Computed values

Calculations on Cr5Cu [No. 123] with r2SCAN+rVV10 yield a calculated VBM–CBM gap of 0.00 eV.

Calculations on HfTi4S10 [P-3m1] with r2SCAN+D3(BJ) yield a density of 3.885 g/cm^3, an avg. NN distance r_NN of 2.442 Å, a cell parameter a of 3.454 Å, a c-axis lattice parameter of 28.57 Å and an average of the 3 shortest interatomic distances from the S site of 2.442 Å.